DFT results

Calculations on Nb at the Rh(111)/TaN(0001) coincidence interface with Ta-terminated WC-type TaN (solute coverage 1 atom per 1.00 nm², 16:13 coincidence cell, 13.9° rotation, TaN strained 1.5% and 1.5%) with r²SCAN (remark: not checked against measurements; an idealized interface, with no sites tried inside the TaN; the host has moments that may be an artifact; the conductor would break within itself first) yield a surface segregation energy, substitutional solute in bulk Rh to the TaN fracture surface, negative if bound of 2.46 eV.